r2SCAN gives Ni$_3$RhGa$_4$ [No. 146] a main component V$_{zz}$ of the EFG tensor at Ni of 1.83 ×10²¹ V/m², an asymmetry parameter η of the Ni EFG tensor of 0.19, an unsigned quadrupole coupling constant (QCC) of Ni of 7.15 MHz, a max. NQR freq. (Ni) of 3.60 MHz, a main component V$_{zz}$ of the EFG tensor at Rh of 1.52 ×10²¹ V/m² and an asymmetry parameter η of the Rh EFG tensor of 0.00.
r2SCAN+rVV10 gives C9H7BrCuN3O2 [P-1] an E above hull of 228 meV per atom, an E$_{coh}$ of 5.05 eV atom⁻¹ and a volumetric mass density of 2.36 g/cm³.